We ran HSE06 on r2SCAN geometries on an O atom (bonded to 2 In, 1 Ga and 1 Zn at 1.90 to 2.25 Å) in amorphous InGaZnO4 cooled from the melt at 3 K/ps (defect-free, quenched sample 7) (remark: such values missed their lab check; a learned potential made the glass) and found that its C_Q (e²qQ/h) of ¹⁷O is 4.46 MHz.

We ran DFT (r2SCAN) on an O atom (bonded to 2 In and 2 Zn; 2.82 Å from the defect) at interstitial H (charge -1; as H on metal; nearest metals Zn at 1.7 Å, In at 2.0 Å, In at 2.8 Å, In at 3.0 Å and Zn at 3.1 Å) in amorphous mixed oxide of indium, gallium and zinc in the atomic proportions 5:1:6 (remark: such values missed their lab check; a learned potential made the glass; usually not the lowest form at this charge) and found that its C_Q (e²qQ/h) of ¹⁷O is 2.50 MHz and its EFG asymmetry parameter η is 0.88.

When an O atom (bonded to 3 Ga; 3.10 Å from the defect) at interstitial H (charge +1; as a hydroxyl; nearest metals Ga at 2.4 Å, Ga at 2.5 Å, Ga at 2.6 Å, Ga at 2.7 Å and Ga at 3.2 Å) in amorphous Ga2O3 (a-Ga2O3) is calculated with HSE06 on r2SCAN geometries (remark: such values missed their lab check; a learned potential made the glass), the C_Q (e²qQ/h) of ¹⁷O is 5.54 MHz.

When an O atom (bonded to 1 In and 2 Ga; 2.53 Å from the defect) at interstitial H (charge -1; as H on metal; nearest metals Ga at 1.5 Å, Ga at 2.7 Å, In at 2.8 Å, Ga at 3.0 Å and Ga at 3.0 Å) in amorphous In-Ga-Zn oxide (In:Ga:Zn = 1:2:1) is calculated with DFT (r2SCAN) (remark: such values missed their lab check; a learned potential made the glass; usually not the lowest form at this charge; includes a lasting rearrangement of the glass), the C_Q (e²qQ/h) of ¹⁷O is 6.64 MHz and the EFG asymmetry parameter η is 0.09.

We ran DFT (r2SCAN) on an O atom (bonded to 2 In and 2 Zn; 3.30 Å from the defect) at an O vacancy holding one H (charge +1; as H on metal; the missing O was bonded to 4 In and 1 Zn; nearest metals Zn at 1.9 Å, In at 2.4 Å, In at 2.6 Å, In at 2.8 Å and In at 2.8 Å) in amorphous indium-zinc oxide (5:1 In:Zn) (remark: such values missed their lab check; a learned potential made the glass) and found that its C_Q (e²qQ/h) of ¹⁷O is -2.09 MHz and its EFG asymmetry parameter η is 0.51.

When an O atom (bonded to 1 In, 1 Ga and 1 Zn; to 2 In, 1 Ga and 1 Zn without the defect; 2.66 Å from the defect) at an O vacancy (charge 0; the missing O was bonded to 1 In, 1 Ga and 1 Zn; nearest metals Ga at 1.4 Å, In at 1.8 Å, Zn at 2.0 Å, In at 3.6 Å and In at 3.8 Å) in amorphous mixed oxide of indium, gallium and zinc in the atomic proportions 2:1:1 is calculated with HSE06 on r2SCAN geometries (remark: such values missed their lab check; a learned potential made the glass), the C_Q (e²qQ/h) of ¹⁷O is 4.46 MHz.

We ran LAK on r2SCAN geometries on an O atom (bonded to 3 In and 1 Zn at 2.11 to 2.45 Å) in amorphous indium-zinc oxide (1:1 In:Zn) (defect-free, quenched sample 2) (remark: such values missed their lab check; a learned potential made the glass; the sign means little, as η is near 1) and found that its C_Q (e²qQ/h) of ¹⁷O is 3.21 MHz.

We ran LAK on r2SCAN geometries on an O atom (bonded to 1 In and 3 Zn; 3.55 Å from the defect) at interstitial H (charge +1; as a hydroxyl; nearest metals Zn at 2.4 Å, In at 2.7 Å, In at 2.7 Å, Zn at 2.8 Å and In at 2.9 Å) in amorphous indium-zinc oxide (2:1 In:Zn) (remark: such values missed their lab check; a learned potential made the glass; includes a lasting rearrangement of the glass) and found that its C_Q (e²qQ/h) of ¹⁷O is 1.90 MHz.

When an O atom (bonded to 4 In; 3.37 Å from the defect) at an O vacancy holding one H (charge -1; as H on metal; the missing O was bonded to 2 In and 1 Ga; nearest metals In at 1.4 Å, In at 1.9 Å, Ga at 2.2 Å, In at 3.4 Å and In at 3.4 Å) in amorphous indium-gallium oxide (2:1 In:Ga) is calculated with HSE06 on r2SCAN geometries (remark: such values missed their lab check; a learned potential made the glass; metals trap two of the electrons, and in HSE06 such forms are almost never as stable as charge +1), the C_Q (e²qQ/h) of ¹⁷O is 2.21 MHz.

When an O atom (bonded to 1 In and 3 Ga; 3.61 Å from the defect) at interstitial H (charge -1; as a hydroxyl; nearest metals In at 2.4 Å, In at 2.5 Å, Ga at 2.8 Å, In at 2.9 Å and In at 3.0 Å) in amorphous indium-gallium oxide (1:1 In:Ga) is calculated with HSE06 on r2SCAN geometries (remark: such values missed their lab check; a learned potential made the glass; it may ionize in a larger cell; metals trap two of the electrons, and in HSE06 such forms are almost never as stable as charge +1; includes a lasting rearrangement of the glass), the C_Q (e²qQ/h) of ¹⁷O is -2.84 MHz.

We ran HSE06 on r2SCAN geometries on an O atom (of a hydroxyl; neighbours In at 2.10 Å (which has 6 O), In at 2.20 Å (6 O), In at 2.27 Å (6 O); H at 1.037 Å; 1.04 Å from the defect) at interstitial H (charge +1; as a hydroxyl; nearest metals In at 2.5 Å, In at 2.6 Å, In at 2.8 Å, In at 2.9 Å and In at 2.9 Å) in amorphous mixed oxide of indium, gallium and zinc in the atomic proportions 10:1:1 (remark: such values missed their lab check; a learned potential made the glass; the structure isn't a minimum in HSE06; includes a lasting rearrangement of the glass) and found that its C_Q (e²qQ/h) of ¹⁷O is 4.18 MHz and its EFG asymmetry parameter η is 0.32.

When an O atom (bonded to 1 In, 1 Ga and 1 Zn at 1.85 to 2.13 Å) in amorphous mixed oxide of indium, gallium and zinc in the atomic proportions 2:2:1 (defect-free, quenched sample 1) is calculated with DFT (r2SCAN) (remark: such values missed their lab check; a learned potential made the glass), the C_Q (e²qQ/h) of ¹⁷O is 4.97 MHz and the EFG asymmetry parameter η is 0.13.